Simulation summary

compound & symmetry & functional & result \\
\hline
trigonal CoNi$_3$Ge$_2$ & No. 164 & r2SCAN & E(lowest collinear) − E(spin spiral) 0.0 meV per magnetic atom; spin-spiral rotation angle per unit length 0 ° per nm; angular deviation δθ from collinearity for the nearest twisted spin pair in the magnetic spiral 0.00 ° \\
trigonal MnCo$_3$Ni$_4$B$_4$ & No. 164 & r2SCAN & E(lowest collinear) − E(spin spiral) 0.0 meV per magnetic atom; spin-spiral rotation angle per unit length 0 ° per nm; angular deviation δθ from collinearity for the nearest twisted spin pair in the magnetic spiral 0.00 ° \\
triclinic CuV$_2$O$_6$ & No. 2 & r2SCAN+U & E(lowest collinear) − E(spin spiral) 0.0 meV per magnetic atom; angular deviation δθ from collinearity for the nearest twisted spin pair in the magnetic spiral 0.00 °; spin-spiral rotation angle per unit length 0 ° per nm \\
MnFeAl & P63/mmc & r2SCAN & E(lowest collinear) − E(spin spiral) 0.0 meV per magnetic atom; spin-spiral rotation angle per unit length 0 ° per nm; angular deviation δθ from collinearity for the nearest twisted spin pair in the magnetic spiral 0.00 °; fractional lowering of the spin-twist energy by competing exchange 35 % \\
tetragonal BaRuO$_4$ & No. 141 & r2SCAN & E(lowest collinear) − E(spin spiral) 1.6 meV per magnetic atom; spin-spiral rotation angle per unit length 311 ° per nm; spin-spiral period length 2π/q 12 Å; angular deviation δθ from collinearity for the nearest twisted spin pair in the magnetic spiral 61 ° \\
orthorhombic NaCu$_2$O$_2$ & No. 62 & r2SCAN+U & E(lowest collinear) − E(spin spiral) 1.4 meV per magnetic atom; spin-spiral rotation angle per unit length 368 ° per nm; spin-spiral period length 2π/q 10 Å; angular deviation δθ from collinearity for the nearest twisted spin pair in the magnetic spiral 65 ° \\